Simulation summary

kinetic Monte Carlo on the mean of r2SCAN and BEEF-vdW predicts that oxygen on a monolayer of Mo on W(110), after 10 L of O2 at 300 K has an oxygen coverage of 0.64 ML.

kinetic Monte Carlo on the mean of r2SCAN and BEEF-vdW gives chemisorbed O on 1 ML Pt/Ir(111) after dosing 3 L of O2 at 400 K an oxygen coverage of 0.00 ML.

kinetic Monte Carlo on BEEF-vdW (VASP) gives chemisorbed O on 1 ML Pt/Ru(0001) after dosing 30 L of O2 at 200 K an oxygen coverage of 0.00 ML.

kinetic Monte Carlo on BEEF-vdW (VASP, hop ceiling: 0.01) gives the oxygen adlayer formed by exposing Ir(111) to 30 langmuirs of O2 at 200 K an oxygen coverage of 0.51 ML.

kinetic Monte Carlo on BEEF-vdW (VASP) predicts that the oxygen adlayer formed by exposing Ni(111) to 3 langmuirs of O2 at 350 K has an oxygen coverage of 0.17 ML.

kinetic Monte Carlo on the mean of r2SCAN and BEEF-vdW gives the oxygen adlayer formed by exposing Ru(0001) to 2 langmuirs of O2 at 200 K an oxygen coverage of 0.43 ML.

kinetic Monte Carlo on the mean of r2SCAN and BEEF-vdW gives chemisorbed O on 1 ML Rh/Pt(111) after dosing 3 L of O2 at 350 K an oxygen coverage of 0.29 ML.

kinetic Monte Carlo on the mean of r2SCAN and BEEF-vdW predicts that the oxygen adlayer formed by exposing Pd(111) to 1 langmuirs of O2 at 700 K has an oxygen coverage of 0.00 ML.

kinetic Monte Carlo on BEEF-vdW (VASP) gives the oxygen adlayer formed by exposing Co(0001) to 1000 langmuirs of O2 at 600 K an oxygen coverage of 0.51 ML.

kinetic Monte Carlo on the mean of r2SCAN and BEEF-vdW predicts that oxygen on Rh(111), after 100 L of O2 at 300 K has an oxygen coverage of 0.46 ML.

kinetic Monte Carlo on r2SCAN (VASP, runs: 128) gives oxygen on Mo(110), after 114 L of O2 at 400 K an oxygen coverage of 0.78 ML.

kinetic Monte Carlo on r2SCAN (VASP, hop ceiling: 3, runs: 32) gives the oxygen adlayer formed by exposing Ti(0001) to 33.4 langmuirs of O2 at 450 K an oxygen coverage of 0.50 ML.